Calculated properties

We ran r2SCAN+rVV10 on La6SbTe5 in C2/m and found that its average Bader volume per La atom is 24.8 Å³, its average Bader volume per Sb atom is 43.9 Å³ and its average Bader volume per Te atom is 42.9 Å³.

We ran r2SCAN+U on Fe₃O₂F₄ in C2 and found that its average Bader volume per Fe atom is 8.3 Å³, its average Bader volume per O atom is 13.5 Å³ and its average Bader volume per F atom is 12.6 Å³.